| Compound | Theory | Remark | Molar reaction enthalpy ΔrH at T = 298 K [kJ/mol] |
|---|---|---|---|
| gas-phase protonolysis CpNi(NO) + HCl → NiCl(NO) + CpH | PBE0-D3(BJ)//ωB97X-D3(BJ) | the same calculation in ωB97M-V missed its lab check on transition metals' reaction enthalpies; spin-contaminated | 38.2 |